3C-SiC crystal (F-43m) with 3.0×10²¹ selenium atoms per cubic centimeter incorporated on 6.25% of its carbon sites, periodically repeated neutral dopants, lattice constants fixed at the undoped r2SCAN values, no SOC
functional: HSE06 on r2SCAN geometries
remark: this method missed its lab check
optical effective mass of the conduction electrons: 0.425 m0
bare plasma frequency ωp: 4.43 eV

bare Si(001)-(2×1) surface, biaxial strain −1.5%, neutral Al atom on Si's site, lateral cell area of 2.29 nm²
functional: r2SCAN+rVV10
avg. Al-host bond length (top atomic layer): 2.40 Å
⟨d(Al–host)⟩, layer 3, between dimer rows: 2.42 Å
average length of the Al–host bonds in the fourth atomic layer, in the trough between dimer rows: 2.43 Å
mean distance from aluminum in the sixth atomic layer to its bonded host neighbours: 2.41 Å
average Al–host bond length, ninth atomic layer: 2.41 Å